DFT results

When hexagonal Cr<sub>4</sub>GaGeC<sub>2</sub> (space group #187) is calculated with r2SCAN, the occupation n_3d per Cr atom is 5.0, the chromium 3d band centre (filled states only, Fermi level at zero) is -2.70 eV, the occupation n_4s per Ga atom is 1.2, the gallium 4s band centre (filled states only, Fermi level at zero) is -6.44 eV, the occupation n_4p per Ga atom is 2.2 and the gallium 4p band centre (filled states only, Fermi level at zero) is -3.39 eV.
When cubic YScAgAl (space group #216) is calculated with r2SCAN, the occupation n_3p per Al atom is 2.8 and the aluminum 3p band centre (filled states only, Fermi level at zero) is -1.82 eV.
We ran r2SCAN on tetragonal BaIr<sub>2</sub>Sn<sub>2</sub> (space group #129) and found that its occupation n_5p per Ba atom is 6.0, its barium 5p band centre (filled states only, Fermi level at zero) is -13.25 eV, its occupation n_5d per Ir atom is 8.3, its iridium 5d band centre (filled states only, Fermi level at zero) is -2.44 eV, its occupation n_5s per Sn atom is 1.5 and its tin 5s band centre (filled states only, Fermi level at zero) is -7.82 eV.
When monoclinic RbCd<sub>3</sub>Br<sub>7</sub> (space group #12) is calculated with r2SCAN+rVV10, the occupation n_4p per Rb atom is 6.0, the occupied Rb 4p band center relative to the valence band maximum is -9.33 eV, the occupation n_4d per Cd atom is 10, the occupied Cd 4d band center relative to the valence band maximum is -7.38 eV, the occupation n_4p per Br atom is 5.6 and the occupied Br 4p band center relative to the valence band maximum is -1.55 eV.